pristine (111) facet of Cu, ordered monolayer of the carboxylic acid C11H5F17O2 (R-COOH → RCOO* + ½ H2, R = 1H,1H,2H,2H-perfluorodecyl), packing density 3.64 molecules/nm², 2 per supercell by optB88-vdW on rev-vdW-DF2 geometries (remark: not checked against measurements; noisy by about 0.05 eV) => φ (uncoated substrate) 5.06 eV